Crystal, Symmetry, System, Functional, Remark, Result
monoclinic TlSbF6, "C2/m, no. 12", -, GGA-PBEsol, -, total (electronic + ionic) dielectric constant 8
hexagonal IrRu3, "P63/mmc, no. 194", -, SevenNet-l3i5 (machine-learned potential), without LO-TO splitting, highest-frequency Γ mode without LO–TO splitting 219 cm-1
MnCo2Ge, Fm-3m, -3% biaxial strain in the (001) plane, r2SCAN+rVV10, -, atomic volume 11 A^3/atom
cubic SrCaAlGa, "F-43m, no. 216", -, r²SCAN, -, N(E) within ~0.2 eV of E_F 0.524 states/eV per atom; average v_F 5.710 10⁵ m/s; direction-averaged Drude plasma frequency 5.171 eV; directionally averaged resistivity–mean free path product 14.42 10⁻¹⁶ Ω m²
monoclinic K2YScTe4, "P2/m, no. 10", -, LDA, doubtful, electron band mass 0.51 m_0
InGa3P2Sb2, P3m1, "+3% biaxial strain in the (0001) plane, other dimensions held", r2SCAN+SOC, -, N(E) within ~0.2 eV of E_F 0.030 states/eV per atom; E(ε) − E(0) 20.75 meV/atom; mean in-plane stress σ_∥ (positive = tensile) 3.997 GPa
tetragonal Nb3Mo2Ru, "P4/mmm, no. 123", -, r²SCAN, -, density 9.647 g/cm3; mean nearest-neighbour distance 2.763 angstrom; a-axis length 3.197 angstrom; unit-cell parameter c 9.628 angstrom; average of the 8 shortest interatomic distances from the Nb site 2.772 angstrom
tetragonal LaNi2Ga2, "I4/mmm, no. 139", -, HSE06, -, lowest q = 0 optical phonon frequency ν_opt (minus sign if imaginary) 52.98 cm-1